{"compound": "Rb2Sr2GeNb2O10", "space_group": "I4mm", "method": "r²SCAN", "formation energy per atom [eV/atom]": -2.7}
{"compound": "CsGaSe2", "space_group": "I-42d", "method": "r²SCAN", "formation energy per atom [eV/atom]": -1.1}
{"compound": "ordered Sn0.5Ge0.5Te", "space_group": "R3m", "method": "r²SCAN", "formation energy per atom [eV/atom]": -0.1}
{"compound": "TiGe3O8", "space_group": "P3121", "method": "HSE06", "formation energy per atom [eV/atom]": -2.0}
{"compound": "BaSrSiO4", "space_group": "P21/c", "method": "r²SCAN", "formation energy per atom [eV/atom]": -3.3}
{"compound": "Mg5W2N7", "space_group": "P-1", "system": "spin-unpolarized", "method": "r²SCAN", "formation energy per atom [eV/atom]": -1.0}
{"compound": "CeZrC2", "space_group": "R-3m", "method": "r²SCAN", "formation energy per atom [eV/atom]": -0.5}
{"compound": "CrV2O5", "space_group": "Cmcm", "method": "r²SCAN", "formation energy per atom [eV/atom]": -2.6}